Calculated properties

When GeNiZr4 (I422, #97) is calculated with r2SCAN meta-GGA, the imaginary part of the interband dielectric function at 0.5 eV is 96, the imaginary part of the interband dielectric function at 0.75 eV is 57, the imaginary part of the interband dielectric function at 1 eV is 43, the imaginary part of the interband dielectric function at 1.25 eV is 38, the imaginary part of the interband dielectric function at 1.5 eV is 32 and the imaginary part of the interband dielectric function at 2 eV is 15.

We ran HSE06 hybrid DFT on AsBiPd3 (Immm, #71) and found that its theoretical band gap is 0.00 eV.

When GaO4V (Cmcm, #63) is calculated with r2SCAN meta-GGA, the conduction-band effective mass along c is 3.4 m_0, the a-axis electron effective mass is 5.7 m_0 and the electron effective mass along b is 6.8 m_0.

We ran r2SCAN meta-GGA on ScRh2IrB (P4/mmm) and found that its ρ × λ (worst axis) is 13.5 ×10⁻¹⁶ Ω m².